formula	space group	case	theory	remark	result	expt.
free-standing (0001) film of 10 cation layers cut from layered hexagonal (P63/mmc) ZnO	-	clean slab, indexed to a 3.4 × 3.4 × 4.4 Å bulk cell	r²SCAN+rVV10	not checked against measurements; the k-mesh can miss a band edge	two-surface average ionization energy (IE) 5.76 eV; χ (mean of both faces) 4.20 eV; theoretical VBM–CBM gap (counting any surface states) 1.6 eV	-
zinc-blende CdS	F-43m	In on Cd's site	r²SCAN with HSE06 band edges + a hydrogenic model with r²SCAN's band mass	this method missed its lab check	ε(0/+1) − Ev 2.08 eV; Ec − ε(0/+1) 0.03 eV	CdS (P63mc): defect level below the conduction band = 0.03 eV (for In, donor), defect level below the conduction band = 33.8 meV (for In, donor, Cd site)
a-InGaZnO (In:Ga:Zn = 1:2:1)	-	O atom (bonded to 2 In and 2 Ga; 3.93 Å from the defect) at an O vacancy (charge 0; the missing O was bonded to 1 In, 2 Ga and 1 Zn; nearest metals Ga at 1.6 Å, In at 1.7 Å, Ga at 2.5 Å, Zn at 2.6 Å and In at 3.8 Å)	r²SCAN	not checked against measurements; a learned potential made the glass; with the core hole its sign may differ	O 1s XPS binding energy shift (initial-state approximation) referenced to the mean of all O sites in the defect-free film -0.09 eV; O 1s BE shift (initial state only, same atom, defective minus pristine) -0.04 eV	-
amorphous SiO₂ film surface with an areal OH density of 4.1/nm²	-	reaction OH* + BuSH → SBu* + H2O (BuSH = butanethiol), surface cell area 1.45 nm²	optB88-vdW//r²SCAN+rVV10	not checked against measurements; one patch of a glass that a learned potential made; the slab has a lower form	E(adsorbed products) − E(separated reactants) 0.00 eV; energy of the separated products relative to the separated reactants 0.13 eV; energy required to desorb the gaseous product 0.13 eV	-
gas-phase Mg(O₂CH)₂ fragmentation yielding Mg(O₂CH) and O₂CH	-	-	CCSD(T)//ωB97X-D3(BJ)	not checked against measurements	dissociation energy at 0 K 5.81 eV	-
TaSi₂	P6₂22	tantalum self-interstitial, near-⟨1-22⟩ Ta-Si split interstitial on the Si site	PBEsol + dilute-defect thermodynamics	not checked against measurements	apparent defect formation energy at 300 °C, stoichiometric composition 6.84 eV; apparent activation energy of defect formation at 300 °C for a 0.2 at.% Si excess 8.96 eV; apparent activation energy of defect formation at 300 °C for a 0.2 at.% Ta excess 4.71 eV	-
B2 ZrRu	Pm-3m	-	r²SCAN + Boltzmann transport with electron-phonon scattering	this method missed its lab check on Hall coefficients for a constant mean free path	ordinary RH at 295 K (low-field limit, negative if electron-like) 10.4 ×10⁻¹⁰ m³/C; μ_Hall (T = 295 K, e-ph scattering only) 170 cm²/Vs	-
Ta	P4₂/mnm	silicon interstitial	RPBE on r²SCAN geometries	not checked against measurements	heat of solution of Si from bulk silicon 1.17 eV	-
gaseous CoCp2	-	name: bis(cyclopentadienyl)cobalt	ωB97X-D3(BJ)	a ground state's spin is unsure	vibrational zero-point energy 4.588 eV	-
pristine TiN(100)	-	bis(tert-butylimido)bis(dimethylamido)molybdenum adsorbed on a full inhibitor layer of ethanol (bound by EtOH → C2H5O* + ½ H2; 6.7 per nm²), lateral cell area 1.78 nm², under 10 Pa of gas	transition-state theory on rev-vdW-DF2//r²SCAN+rVV10	not checked against measurements; with estimated vibrations	common logarithm of the fraction of sites occupied by the intact molecule at equilibrium at 250 °C, disregarding reactions -11.3	-
4H-SiC(0001), with one H on each top Si atom, after adsorbing 2.0 HCl per nm²	-	0.98 nm² supercell	r²SCAN+rVV10	a rebuilt layer, which a real surface needn't reach; from a provisional projection; on the hexagonally stacked one of this polytype's two terraces	average ICOHP of the Cl-Si bonds for added Cl coordinated to 1 Si -7.37 eV; ICOBI bond index of the Cl–Si bonds, averaged over added Cl with Si coordination number 1 0.86	-
B1-MgO/B1-BeO (110) superlattice	-	5 and 1 cation planes in turn, stress-free, space group Pm, pseudocubic axes a ≤ b	GGA-PBEsol	the same calculation in PBEsol on the r2SCAN+rVV10 structure missed its lab check	aa component of the electronic dielectric tensor 3.17; high-frequency relative permittivity ε∞ in the b direction 3.17; electronic (ion-clamped) permittivity along c 3.17	-
Rh–PF₃ bond cleavage in adsorbed Rh(PF₃), giving Rh* + PF₃*, on Rh(211)	-	-	harmonic transition-state theory on rev-vdW-DF2	this method missed its lab check on barriers; no saddle, as the path falls straight to the products	log10 of the forward rate constant in s⁻¹ at 200 °C 11.3; log10 of the forward rate constant in s⁻¹ at 300 °C 11.5; log10 of the forward rate constant in s⁻¹ at 400 °C 11.6; log₁₀(k_−1/s⁻¹), reverse step, per site with θ = 1 for each reacting adsorbate, T = 300 °C 10.9	-
amorphous TiO2 with 4.1 OH per nm²	-	MoO2Cl2 adsorbed on a full inhibitor layer of ethanol (bound by EtOH + OH* → C2H5O* + H2O; 4.1 per nm²), 1.46 nm² cell	transition-state theory on ωB97M-V//r²SCAN+rVV10	not checked against measurements; one patch of a glass that a learned potential made; with estimated vibrations	Arrhenius activation energy for molecular desorption (400 °C) 0.98 eV; base-10 logarithm of the rate constant for desorption of the intact molecule in s⁻¹ at 250 °C 8.4; base-10 logarithm of the rate constant for desorption of the intact molecule in s⁻¹ at 400 °C 10.6; base-10 logarithm of the rate constant for desorption of the intact molecule in s⁻¹ at 550 °C 11.9	-
dissociation of [VOCl(OH)(H₂O)₃]⁺ into [VO₂Cl(H₂O)₃] and H⁺ in aqueous solution	-	-	PBE0-D3(BJ)/SMD//B3LYP-D4 with 12 explicit outer waters	the same calculation in ωB97M-V/SMD missed its lab check; the method's mean absolute error on like measurements is 2.2 log units	acid ionization constant (pK_a) at 25 °C -1.7	-
TiNiSi-type SnPdLa	-	DFT-r2SCAN optimised structure, b0 < a0 < c0	HSE	-	areal ballistic conductance for transport normal to the (001) plane 0.285 ×10¹⁵ S/m²; areal ballistic conductance for transport normal to the (100) plane 0.305 ×10¹⁵ S/m²; areal ballistic conductance for transport normal to the (010) plane 0.448 ×10¹⁵ S/m²; areal ballistic conductance for transport normal to the (110) plane 0.408 ×10¹⁵ S/m²; areal ballistic conductance for transport normal to the (101) plane 0.309 ×10¹⁵ S/m²; areal ballistic conductance for transport normal to the (011) plane 0.421 ×10¹⁵ S/m²	-
decomposition of surface-bound CH₂CH₂OH to surface-bound CH₂CHOH and hydrogen adatom on Co(0001)	-	-	harmonic transition-state theory on rev-vdW-DF2	this method missed its lab check on barriers	log10 of the forward rate constant in s⁻¹ at 200 °C 10.4; log10 of the forward rate constant in s⁻¹ at 300 °C 10.8; log10 of the forward rate constant in s⁻¹ at 400 °C 11.1; log₁₀(k_−1/s⁻¹), reverse step, per site with θ = 1 for each reacting adsorbate, T = 300 °C 6.5	-
•Si≡Si_3 centre near the interface of Si(001)/SiO₂/HfO₂	-	0.4 Å into the Si from interface 1, the upper (001) face of Si against SiO2, total charge +1, reaction: Si-H + H on an anion → bare Si + H2	HISS + transition-state theory with a kT/h prefactor	one path at one site in one model; the reactants have a lower arrangement; the same calculation in HSE06 missed its lab check	log10(k_forward [s⁻¹]), ZPE included, at 125 °C -1.5; log10(k_forward [s⁻¹]), ZPE included, at 400 °C 4.6	-
Zn substituting for one Si atom at a depth of 5.4 Å in Sc-terminated ScSi(010)	-	axes c < a < b	rev-vdW-DF2	this method missed its lab check on pure metals; run without spin, though it may be magnetic	substitution energy E_sub (Zn on the Si site, elemental solid reference states) 1.07 eV	-
missing O atom near the interface of amorphous SiO₂ with amorphous InGaZnO₄, atomistic model 2	-	z = 5.7 Å into amorphous SiO₂, with z = 0 at interface 2	HSE	one site in one model; this method missed its lab check	thermodynamic charge-state transition energy (+2/0) measured from the valence band top of amorphous InGaZnO₄ 2.57 eV	-
amorphous InGaZnO₄ (a-InGaZnO₄)	-	Zn atom (bonded to 5 O; to 4 O without the defect; 3.75 Å from the defect) at an O vacancy holding one H (charge +1; as H on metal; the missing O was bonded to 2 In and 2 Zn; nearest metals In at 2.0 Å, Zn at 2.2 Å, Zn at 2.2 Å, In at 2.6 Å and Zn at 3.2 Å)	r²SCAN	not checked against measurements; a learned potential made the glass; without the cell's charged background, about 0.2 eV higher per unit of positive charge; with the core hole its sign may differ	Zn 1s XPS binding energy shift (initial-state approximation) referenced to the mean of all Zn sites in the defect-free film 0.19 eV; Zn 1s BE shift (initial state only, same atom, defective minus pristine) 0.09 eV	-
AlOs	Pm3̄m	aluminum-on-osmium antisite defect	PBEsol + dilute-defect thermodynamics	not checked against measurements; uses lower magnetic states in which it wasn't relaxed	apparent defect formation energy at 300 °C, stoichiometric composition 1.11 eV; apparent activation energy of defect formation at 300 °C for a 0.2 at.% Al excess 0.00 eV; apparent activation energy of defect formation at 300 °C for a 0.2 at.% Os excess 2.21 eV	-
(2×1)-reconstructed Si(100) surface with one Si–NH₂ and one Si–H per dimer, all Si–NH₂ on the same side of the row	-	surface N atom (bonded to H and Si, and to Si of the adsorbate; donating an H bond to N; level with the adsorbate-free surface's top heavy atom) beside the adsorbed product of the step N-H* + SiMe3(NMe2) → N-SiMe3* + HNMe2, θ = 0.85 nm⁻²	r²SCAN on r²SCAN+rVV10 geometries	the product may have lower forms	ground-state QTAIM charge of N -1.99 e; net Bader charge of the core-ionized nitrogen atom, core-hole charge included -1.61 e	-
amorphous Si₃N₄ with 4.3×10¹⁴ cm⁻² NH₂ and 4.3×10¹⁴ cm⁻² NH	-	SiH4 adsorbed, surface cell area 1.16 nm²	transition-state theory on HSE06-D3(BJ)//r²SCAN+rVV10	not checked against measurements; one patch of a glass that a learned potential made; the slab has a lower form	Arrhenius activation energy for molecular desorption (250 °C) 0.37 eV; base-10 logarithm of the rate constant for desorption of the intact molecule in s⁻¹ at 150 °C 10.3; base-10 logarithm of the rate constant for desorption of the intact molecule in s⁻¹ at 250 °C 11.1; base-10 logarithm of the rate constant for desorption of the intact molecule in s⁻¹ at 350 °C 11.7; base-10 logarithm of the rate constant for desorption of the intact molecule in s⁻¹ at 450 °C 12.1	-
rutile TiO₂/ZrO₂ (001) superlattice	-	3 and 1 cation planes in turn, stress-free, space group Imma	r²SCAN+rVV10	not checked against measurements	average bond length at the Ti sites 1.946 Å; minimum first-shell bond length R_min of Ti 1.833 Å; effective coordination number (ECoN) of Ti 5.6; largest deviation of Ti from its ideal lattice site 0.22 Å; average bond length at the Zr sites 2.082 Å; minimum first-shell bond length R_min of Zr 2.076 Å	-
the reaction Ir(cod)* → Ir* + cod* on Ir(111)	-	cod: 1,5-cyclooctadiene	optB88-vdW//rev-vdW-DF2	the same calculation in rev-vdW-DF2 missed its lab check; only an estimate, as no saddle converged	energy barrier for the surface reaction from the adsorbed initial state 2.43 eV	-
gas-phase reaction RuCpEt(CO)2 + H2 → RuCpH(CO)2 + C2H6	-	-	PBE0-D3(BJ)	not checked against measurements	ΔH_rxn at 298 K -84.2 kJ/mol; reaction entropy at a temperature of 298 K and a pressure of 1 bar 34 J/(mol K)	-
gaseous tetrakis(ethylmethylamido)tin (Sn(NEtMe)4)	-	C atom (bonded to 3 H and N; one of 4 alike), free molecule	PBEsol ΔSCF on r²SCAN+rVV10 geometries	-	C 1s core-electron binding energy (CEBE) relative to vacuum after calibration to a single measured line 290.82 eV; XPS chemical shift of C 1s vs. C bonded to 4 H in CH₄(g) -0.02 eV	-
amorphous ternary oxide containing indium and gallium in a mole ratio of 3 to 1	-	O atom (bonded to 3 In; to 3 In and 1 Ga without the defect; 3.85 Å from the defect) at interstitial H (charge -1; as H on metal; nearest metals In at 1.9 Å, In at 2.0 Å, In at 3.2 Å, In at 3.4 Å and In at 3.5 Å)	r²SCAN	not checked against measurements; a learned potential made the glass; usually not the lowest form at this charge; without the cell's charged background, about 0.2 eV higher per unit of positive charge; with the core hole its sign may differ	O 1s XPS binding energy shift (initial-state approximation) referenced to the mean of all O sites in the defect-free film -0.41 eV; O 1s BE shift (initial state only, same atom, defective minus pristine) -0.61 eV	-
a-SiC:H with 42 at.% H (modeled as Si₄₀C₄₄H₆₀)	-	reaction Si-Si + HCl → Si-Cl + H-Si of one molecule with one Si-Si bond, for cleavage of one 2.28 Å bond chosen for its low TS energy, with attack on Si bound to 2 C and 2 Si, the leaving-group Si joined to 3 C and 1 Si at 103°, 112° and 117° to the cleaved bond	rev-vdW-DF2 on r²SCAN+rVV10 geometries	the same calculation in r2SCAN+rVV10 missed its lab check on reaction energies; the glass is a bond-switching model; other bonds change too	E(product) − E(empty glass) − E(free molecule) 0.92 eV	-
ZrSi	Cmcm	V_Zr-V_Si divacancy	GGA-PBEsol	the same calculation in r2SCAN missed its lab check on diffusion in compounds	effective energy of formation of the defect at 300 °C, stoichiometric crystal 4.27 eV	-
Mo(NH₂)/β-Mo₂N(001) (mixed Mo/N termination)	-	-	rev-vdW-DF2	-	Bader charge on the adsorbate (net) -0.09 e; change in work function due to adsorption of one adsorbate per 1.08 nm² -0.38 eV; highest harmonic vibrational frequency of the adsorbate 3421 cm^-1	-